Computed values

We ran HSE06 on W on Hf's site next to interstitial H in HfZrO4 (Pc) (net spin 0 μB at charge +3 and 1 μB at charge +2) (remark: the pair isn't bound at some charges) and found that its (3+/2+) thermodynamic transition level above the valence band edge is 2.91 eV and its (3+/2+) thermodynamic transition level below the conduction band edge is 2.71 eV.
We ran r2SCAN on a Ga atom (bonded to 5 O; 2.97 Å from the defect) at interstitial H (charge +1; as a hydroxyl; nearest metals Ga at 2.4 Å, Ga at 2.4 Å, Ga at 3.0 Å, Ga at 3.1 Å and In at 3.4 Å) in indium gallium oxide (amorphous, 1 In per 2 Ga) (remark: not checked against measurements; a learned potential made the glass; without the cell's charged background, about 0.2 eV higher per unit of positive charge; with the core hole its sign may differ) and found that its initial-state Ga 1s binding energy relative to the average for gallium in the defect-free film is -0.20 eV and its initial-state gallium 1s core-electron binding energy minus that of the same atom without the defect is 0.14 eV.
We ran r2SCAN on Be substituting for Pt at the (111) coherent twin boundary in platinum (#225) and found that its Bader charge on Be at the site closest to the fault plane is 1.62 e, its distance between beryllium and its closest atom, for Be on the site nearest the fault plane is 2.708 Å, its Bader charge of Be far from the fault is 1.63 e, its nearest-neighbor distance of Be far from the fault is 2.70 Å and its ΔV_rel at a site remote from the fault plane is -5.1 Å^3.
When a C atom (bonded to 2 H and 2 C; one of 5 alike) of intact adsorbed (1,5-cyclooctadiene)(ethylcyclopentadienyl)iridium on Ir(111) slab with a p(2×2) array of O adatoms in threefold fcc positions (¼ monolayer) (coverage = 0.98/nm2) is calculated with RPBE ΔSCF on r²SCAN+rVV10 geometries (remark: not checked against measurements; the hole is probably overscreened in this small cell; a charge-transfer final state, so the main line may lie higher), the core-level C 1s binding-energy shift (relative to C bonded to 2 H and 2 C in gaseous Ir(EtCp)(cod), a mean over 5 such atoms, after adding the adsorbate-free surface's work function) is 1.01 eV.
When SiH3Cl on the Si-terminated (111) surface of CoSi2 precovered with 9.9 Cl/nm² (periodic surface cell of 1.12 square nanometres) is calculated with rev-vdW-DF2 (remark: the surface itself rearranges; the layer has a lower arrangement that the search missed; may include a further rebuilding of the surface), the net Bader charge of the adsorbate is 0.01 e, the ΔΦ_ads is 0.00 eV and the highest harmonic wavenumber of the adsorbate is 2195 1/cm.
We ran r2SCAN on silicon-site vanadium complexed with carbon on the silicon site in 4H-silicon carbide (#186) (4H polytype, charge -1, C1 symmetry, local vibrational mode: the 3rd highest of 5 found about its light atoms, mostly of atoms other than the defect's C, in a phonon gap) (remark: its lab check passed, but had no case like this; the defect has a further local mode, which wasn't calculated) and found that its vibrational frequency in the harmonic approximation is 689 1/cm, its harmonic frequency calculated in the 96-atom host supercell with one k-point is 688 1/cm and its ω_harm (¹²C → ¹³C at the defect's C) is 687 1/cm.
We ran RPBE on r²SCAN geometries on iridium hopping between interstitial positions in titanium nitride (#225) (remark: not checked against measurements) and found that its 3D migration barrier is 0.55 eV and its formation energy of the highest transition state for Ir migration, referenced to bulk Ir is 10.63 eV.
We ran RPBE on rescaled r²SCAN geometries on an isolated [110] wire in vacuum, 1.35 nm in diameter, of cobalt monosilicide (#198) (84-atom Co42Si42 repeat unit) (remark: this method missed its lab check on elements' work functions) and found that its electron work function is 4.48 eV.
We ran r²SCAN+rVV10 on HfO2:Y (Pca2₁, 12.5% cation-site substitution, 3.12% of O sites vacant for charge balance) (ε_biax = +2%, (001) film, one Hf28Y4O62 SQS, monodomain, axes: 1 long, 3 along P (P = 0 in fluorite)) and found that its clamped-ion contribution to the piezoelectric constant e33 is 0.46 C/m², its internal-strain contribution to the piezoelectric constant e33 is -2.29 C/m² and its elastic stiffness coefficient C33, clamped-ion contribution is 409 GPa.
When the reaction HCl(g) → HCl(surface, split or whole) on GeO2(110) (rutile, initially clean) + 8.4 HCl(ads) per nm² (in-plane supercell area: 1.07 nm2) is calculated with rev-vdW-DF2//r²SCAN+rVV10 (remark: not checked against measurements; sensitive to the slab's thickness), the average ΔE of reaction over the coverage range from zero to the present coverage is -0.80 eV and the average ΔE of reaction over the coverage range from 5.6 per nm² to the present coverage is -0.31 eV.
We ran HSE06 ΔSCF on r²SCAN+rVV10 geometries on a surface Ti atom (bonded to 5 O, and to C of the adsorbate; 0.7 Å below the adsorbate-free surface's top heavy atom; one of 2 alike) beside intact adsorbed MgCp2 on TiO2(101) (anatase, clean surface) (coverage = 0.86/nm2) (remark: its lab check passed, but had no case like this; partly dissociated, with a bond stretched by over 18%; its calibration, in a metal, may not carry over; less sure, as electrons probably drifted into a level that the hole pulls down; less sure for a transition metal in a compound) and found that its Ti 2p3/2 core ionization energy (relative to the vacuum level of the surface with no adsorbate, calibrated using one experimental peak) is 463.12 eV.
When a nearest-neighbor Mg_Ga–C_O pair in monoclinic gallium oxide (charge +2, spin 1/2, on the O site with 3 Ga at a mean 1.91 Å and the Ga site with 6 O at a mean 2.00 Å, about C1 symmetry, nucleus: Mg with 5 O at 1.95 to 2.11 Å, part of the defect, 3.64 Å from the atom with the most spin) is calculated with HSE06 (remark: the isotropic part lacks core polarization), the ²⁵Mg Fermi contact term a_iso is -0.03 MHz and the ²⁵Mg axial hyperfine parameter b (A∥ = a + 2b) is -0.14 MHz.
We ran r²SCAN ΔSCF on Ca on Y's site next to Ge on Y's site in cubic Y2O3 (Ia-3) (charge 0, on the Y site with 6 O at 2.25 to 2.33 Å, atom: Ge with 4 O at 1.80 to 1.82 Å, part of the defect) (remark: such values missed their lab check) and found that its Ge 2p binding energy minus that of germanium substituting for yttrium in charge state +1 is -0.28 eV, its initial-state Ge 2p binding-energy shift with respect to the Ge_Y defect with charge +1 is -0.30 eV and its Ge 2p XPS shift due to final-state effects (referenced to germanium substituting for yttrium in the +1 charge state) is 0.02 eV.
We ran r²SCAN on HSE06 geometries on a nearest-neighbor Sc_Zr–C_O pair in monoclinic zirconia (#14) (charge +1, spin 1, on the O site with 3 Zr at a mean 2.09 Å, about C1 symmetry, nucleus: O with 4 Zr at 2.12 to 2.33 Å, 2.59 Å from the atom with the most spin) (remark: in a test radical the isotropic part was over 25% off the all-electron value) and found that its a_iso(¹⁷O) is -12.5 MHz and its electron–nuclear dipolar coupling constant T for ¹⁷O (A∥ = A_iso + 2T) is -2.92 MHz.
When oxygen interstitial near the heterointerface of an amorphous HfO2 film on amorphous Al2O3 (layer: amorphous Al2O3, distance from interface 1: 1.7 Å, bonded atoms: 2 Al + 1 Hf (charge +2), 3 Al (charge -2)) is calculated with r2SCAN (remark: one site in one model; a metastable level in HSE06; includes a wider rearrangement of the stack; its depth differs with its charge; the same calculation in HSE06 missed its lab check), the (-1/-2) charge transition level above the VBM of amorphous HfO2 is 1.01 eV.
When an N atom (in C4H13N2Si; bonded to 2 C and Si) of the adsorbed product of the step O-H* + SiH(NMe2)3 → O-SiH(NMe2)2* + HNMe2 on hydroxylated (0001) surface of α-Al2O3 with OH coverages of 5.1 nm⁻² (terminal) and 5.1 nm⁻² (bridging) (coverage = 0.73/nm2) is calculated with HSE06 ΔSCF on r²SCAN+rVV10 geometries (remark: not checked against measurements; the product may have lower forms), the chemical shift ΔE_b of the N 1s core level relative to N with 2 C and one Si as bonded neighbours in an isolated HSi(NMe2)3 molecule is 0.15 eV.
We ran HSE06 on a nearest-neighbor H_i–N_B pair in hexagonal boron nitride (at the measured lattice, charge 0, spin 1/2, about Cs symmetry, nucleus: N with 1 H at 1.00 Å and 2 B at 1.42 Å, 2.41 Å from the atom with the most spin) and found that its nitrogen-14 hyperfine interaction tensor eigenvalue closest to zero is 0.03 MHz, its principal component of A(¹⁴N) with the second-largest magnitude is 0.09 MHz, its ¹⁴N hyperfine A-tensor eigenvalue with the largest absolute value is 4.97 MHz and its core-polarization contribution to the ¹⁴N isotropic hyperfine coupling constant is -1.27 MHz.
When the gas-phase insertion TaH3Cp2 + SiH2 → TaH2(SiH3)Cp2 is calculated with ωB97X-D3(BJ), the R_Ta–H (reacting bond in reactant 1) is 1.77 Å, the MBO(Ta–H) for the reacting bond in the first reactant is 0.92 and the q(Ta) (Hirshfeld, reactant 1) is 0.25 e.
We ran optB88-vdW//rev-vdW-DF2 on the reaction Al(N(CH3)2)3* → Al(N(CH3)2)2* + N(CH3)2* on Al/Ni-terminated NiAl(110) precovered with 8.5 CO per nm² (periodic surface cell of 1.64 square nanometres) (remark: the same calculation in rev-vdW-DF2 missed its lab check on clean surfaces' barriers; the surface itself rearranges) and found that its E_TS − E_IS, with the adsorbed reactant as initial state is 0.78 eV.
We ran r2SCAN on an In atom (bonded to 6 O; 3.02 Å from the defect) at an O vacancy holding two H (charge 0; as two H on metals; the missing O was bonded to 1 In and 2 Ga; nearest metals Ga at 1.9 Å, Ga at 2.0 Å, In at 2.5 Å, In at 3.1 Å and In at 3.3 Å) in indium gallium oxide (amorphous, 2 In per 1 Ga) (remark: such values missed their lab check, which had only other elements; a learned potential made the glass; the sign means little, as η is near 1) and found that its C_Q (e²qQ/h) of ¹¹⁵In is 216 MHz and its η_Q is 0.94.
When an O atom (neighbours Zn at 1.95 Å (which has 4 O), Zn at 1.95 Å (4 O), In at 2.14 Å (6 O), In at 2.29 Å (4 O); 3.68 Å from the defect) at an O vacancy holding one H (charge -1; as H on metal; the missing O was bonded to 2 In and 1 Zn; nearest metals In at 1.5 Å, In at 1.8 Å, Zn at 2.1 Å, Ga at 3.3 Å and Zn at 3.5 Å) in amorphous InGaZnO4 of low density (5.24 g/cm³) is calculated with r2SCAN (remark: such values missed their lab check; a learned potential made the glass; it may ionize in a larger cell; metals trap two of the electrons, and in HSE06 such forms are almost never as stable as charge +1), the electric quadrupole coupling constant C_Q of the O-17 nucleus is -1.85 MHz and the η_Q is 0.53.
When a nearest-neighbor S_C–S_C pair in cubic diamond (carbon) (charge 0, C2h but nearly D3d symmetry) is calculated with HSE06 at r²SCAN's lattice, the bond length r(S–S) in the defect center is 1.625 Å.
When one hydrogen atom on suspended monolayer 1H-MoS2 with a single top-side sulfur vacancy (at the penetration transition state) is calculated with r²SCAN+rVV10, the wavenumber of the guest's highest vibration in the harmonic approximation (sheet immobilised) is 1566 1/cm, the 2nd highest harmonic normal-mode frequency of the guest with all host atoms fixed is 1103 1/cm and the partial-Hessian harmonic wavenumber of the guest, 3rd highest mode, imaginary reported as negative is -604 1/cm.
We ran optB88-vdW//rev-vdW-DF2 on cyclo[C(CC)CHCHCHCH] adsorbed on Al/Ru-terminated RuAl(110) (remark: the same calculation in rev-vdW-DF2 missed its lab check) and found that its formation energy ΔE_f with respect to gaseous CH4 and H2 is 7.53 eV.
We ran r²SCAN on r²SCAN+rVV10 geometries on the reaction La-O + H2O → La-OH + H-O of one molecule with one La-O bond in La2Hf2O7 (amorphous) (one reaction site selected for a low transition state, bond length 2.42 Å, 6 O on the attacked La, 1 Hf and 2 La on the leaving O, angles to that bond at O of 104° and 131°) (remark: barely checked against measurements; a learned potential made the glass; other bonds change too; probably about 0.2 eV too low, to judge by coupled cluster on molecules; the search is unsure in glasses with a metal; the attacked bond doesn't fully break; the energy may include a settling of the glass) and found that its energy of the transition state with respect to the separated reactants (free molecule and glass) is -0.70 eV.
When an ordered monolayer of the phosphonic acid C6H6F9O3P (R-PO(OH)2 → RPO3H* + H*, R = 1H,1H,2H,2H-perfluorohexyl, H* on a surface anion) on bare (10-10) surface of GaN (packing density 2.43 molecules/nm², 2 per supercell) is calculated with optB88-vdW on rev-vdW-DF2 geometries (remark: not checked against measurements; protons moved, so the layer isn't quite the equation's product), the per-molecule reaction energy ΔE_r (from the uncoated surface and gaseous reactant, ΔE_r < 0 favorable) is -5.88 eV.
When a Si atom (bonded to 3 C at 1.89 to 1.95 Å and 1 Si at 2.51 Å; 1.5 Å from the defect's centre; 1.1 Å into the 4H-SiC from the interface) at an O vacancy (charge 0; 0.3 Å into the amorphous SiO2 from the interface) in a stack of SiO2 layer on the 4H-SiC(1-100) surface is calculated with PBEsol ΔSCF on HSE06 geometries (remark: atoms' shifts narrowly missed their lab check; one small model of the interface; the frozen core made Si's shifts 12% too large in test molecules), the Si 2p XPS peak shift toward higher binding energy relative to the mean line inside defect-free 4H-SiC is 0.05 eV, the initial-state component of the Si 2p binding-energy shift, referenced to the average peak position inside pristine 4H-SiC is 0.14 eV and the screening contribution to the Si 2p binding-energy shift, referenced to the average peak position inside the 4H-SiC without the defect is -0.09 eV.
When wurtzite GaN with P on 2.08% of the anion sites (stress-free, Ga48PN47 cell) is calculated with HSE06 on r²SCAN+rVV10 geometries (remark: this method missed its lab check), the calculated electronic band gap (counting any defect levels) is 2.92 eV.
When Cl-doped amorphous Ga-Zn-O (one Cl_O, Ga:Zn = 1:1) (on a threefold O site with Ga (1.86, 1.87 Å) and Zn (1.93 Å) neighbors in the defect-free host, Fermi energy at the conduction band edge, with respect to ½Cl2 and ½O2) is calculated with HSE06 (relaxed in HSE06) (remark: a learned potential made the glass; not checked against measurements; one site in one model; the ion has left its site, so it's more like an interstitial near a neutral vacancy), the charged-state formation energy (q = -1) is 2.45 eV.
We ran RPBE//r²SCAN+rVV10 on the reaction Al-O-H* + Sn(NMe2)4 → Al-O-Sn(NMe2)3* + HNMe2 (next cycle's ligand exchange; following O-H* + AlMe3 → O-AlMe2* + CH4 and then O-AlMe2* + H2O → O-AlMe(OH)* + CH4 and then O-AlMe(OH)* + H2O → O-Al(OH)2* + CH4; the grafted Al is bonded to one O and one OH of the surface) on (101)-oriented alpha-cristobalite SiO2 with a silanol number of 4.9 OH/nm2 (all single silanols) (computational cell spanning 1.63 nm^2) (remark: r2SCAN+rVV10 missed its lab check on barriers; a barrierless path may exist; a lower path may exist; the starting surface has a lower form) and found that its transition-state energy above the adsorbed reactants is 0.30 eV, its energy of the transition state with respect to the infinitely separated reactants is 0.25 eV, its reverse activation energy relative to the adsorbed products is 0.47 eV and its overall barrier height including desorption, max(E_j − E_i) over all states i and later states j is 0.30 eV.
When the reaction SiH2I2* → SiH2I* + I* on Ni-terminated δ-Ni2Si(100) (axes b < a < c) precovered with 5.7 CO per nm² (periodic surface cell of 1.05 square nanometres) is calculated with rev-vdW-DF2 (remark: this method missed its lab check on clean surfaces' barriers; the layer rearranges into a higher form than its reference, and a lower one may exist; it may split as it lands), the E_TS − E_IS, with the adsorbed reactant as initial state is 0.51 eV.
When atomic Si adsorbed on Si-terminated PtSi(011) (axes b < a < c) precovered with 15.8 Si per nm² (periodic surface cell of 1.58 square nanometres) is calculated with RPBE//rev-vdW-DF2 (remark: the same calculation in rev-vdW-DF2 missed its lab check on clean surfaces; the search may have missed a lower arrangement of the layer), the formation energy ΔE_f with respect to gaseous SiH4 and H2 is 0.37 eV and the adsorption energy penalty vs. the clean surface (positive = weaker binding) is 0.13 eV.